optB88-vdW gives Rb3K2CuAsP (No. 160) a formation energy referenced to the R-3m phases of Rb3K2CuP2 and Rb3K2CuAs2 of -0.234 meV per atom.